{"compound": "hexagonal Sm2NaRbO4", "space_group": "P6_3/mmc, #194", "method": "DFT (r2SCAN)", "ΔH_f [eV atom⁻¹]": -2.9}
{"compound": "TaVB2", "space_group": "Pbcm", "method": "DFT (r2SCAN)", "magnetization M [μB/atom]": 0.0}
{"compound": "triclinic Al2Ga4Mg3Te12", "space_group": "P1, #1", "method": "the study of doping limits (r²SCAN, against HSE06's band edges)", "VBM-referenced Fermi energy at the hole-doping limit [eV]": 0.97, "upper limit of the Fermi level under n-type doping, measured down from the CBM [eV]": 0.70, "lower of the n-type and p-type doping limits [eV]": 0.70}
{"compound": "(112)-oriented monoclinic Ti5N2 surface", "space_group": "C2/c, #15", "method": "DFT (r2SCAN)", "WF [eV]": 4.1}
{"compound": "cubic AcNaCs2H6", "space_group": "Fm-3m, #225", "method": "DFT (r2SCAN)", "ΔH_f [eV atom⁻¹]": -0.3}
{"compound": "tetragonal Ni2EuAs2", "space_group": "P4/nmm, #129", "method": "DFT (r2SCAN)", "ΔH_f [eV atom⁻¹]": -0.8}
{"compound": "(001)-oriented orthorhombic CoSmGe2 surface", "space_group": "Immm, #71", "method": "DFT (r2SCAN)", "remark": "on (001), C next to Sm, H to Ge and Sm", "r2SCAN dissociative adsorption energy of CH4 (adjacent fragments) [eV]": 0.18}
{"compound": "orthorhombic CdAg2GeS4", "space_group": "Pna2_1, #33", "observed": "band gap = 2.32 eV (orthorhombic, Pna2_1)", "method": "hybrid DFT (HSE06)", "calculated minimum vertical gap between the valence and conduction bands [eV]": 2.01}
{"compound": "rhombohedral Ru8Ta7CsGe2As4Te2", "space_group": "R-3m, #166", "method": "r²SCAN+rVV10", "K_0 [GPa]": 128}
{"compound": "triclinic TcIn14MgO24", "space_group": "P-1, #2", "method": "DFT (r2SCAN)", "K_0 [GPa]": 167}
{"compound": "SrLaAlTiO6", "space_group": "R3", "system": "(01-15) surface", "method": "DFT (r2SCAN)", "surface energy [J m-2]": 1.3}
{"compound": "triclinic Sn7Cd8Cu16GdTe23S8I", "space_group": "P1, #1", "method": "r²SCAN+rVV10", "ΔH_f [eV atom⁻¹]": -0.3}
{"compound": "CuTa16Mo7O48", "space_group": "C2/m", "method": "r²SCAN+U", "density ρ [g/cm³]": 8.53, "E_compound − E_competing phases [meV per atom]": 149}
{"compound": "(110)-oriented orthorhombic SiS2 surface", "method": "r²SCAN+rVV10", "ionization energy [eV]": 6.5}
{"compound": "triclinic PdTe15S8O56", "space_group": "P1, #1", "method": "r²SCAN+rVV10", "density ρ [g/cm³]": 4.66, "E_compound − E_competing phases [meV per atom]": 15, "cohesive energy [eV atom⁻¹]": 4.03}
{"compound": "cubic Bi6Ba4O19", "space_group": "I23, #197", "method": "hybrid DFT (HSE06)", "calculated bandgap [eV]": 1.0}